Computed values

amorphous InGaZnO4, Zn atom (neighbours O at 1.91, 1.99, 2.04 and 2.13 Å; nearest metal Ga at 2.91 Å; 2.12 Å from the defect) at an O vacancy (charge +2; the missing O was bonded to 2 In and 2 Zn; nearest metals Zn at 2.1 Å, In at 2.3 Å, In at 2.4 Å, Zn at 2.6 Å and Ga at 3.2 Å) by LAK on r2SCAN geometries (remark: such values missed their lab check; a learned potential made the glass; the sign means little, as η is near 1) → zinc-67 quadrupolar coupling C_Q 25.3 MHz, EFG asymmetry parameter η 0.91
amorphous multicomponent oxide with In, Ga and Zn cations in a mole ratio of 5:1:6, Zn atom (bonded to 4 O; 3.64 Å from the defect) at an O vacancy (charge +2; the missing O was bonded to 2 In and 2 Zn; nearest metals In at 2.2 Å, Zn at 2.2 Å, Zn at 2.2 Å, In at 2.3 Å and Zn at 3.6 Å) by LAK on r2SCAN geometries (remark: such values missed their lab check; a learned potential made the glass; includes a lasting rearrangement of the glass) → zinc-67 quadrupolar coupling C_Q -13.4 MHz
amorphous In-Ga-Zn oxide (In:Ga:Zn = 4:2:3), Zn atom (bonded to 5 O; 3.64 Å from the defect) at an O vacancy holding two H (charge +2; as one H on metal and a hydroxyl; the missing O was bonded to 4 In; nearest metals In at 2.1 Å, In at 2.3 Å, In at 2.6 Å, In at 2.6 Å and In at 3.3 Å) by HSE06 on r2SCAN geometries (remark: such values missed their lab check; a learned potential made the glass) → zinc-67 quadrupolar coupling C_Q 8.6 MHz
amorphous In-Ga-Zn oxide (In:Ga:Zn = 1:1:2), Zn atom (bonded to 4 O at 1.88 to 1.99 Å), defect-free, quenched sample 6 by r2SCAN with semicore states (remark: such values missed their lab check; a learned potential made the glass; the sign means little, as η is near 1) → zinc-67 quadrupolar coupling C_Q 20.3 MHz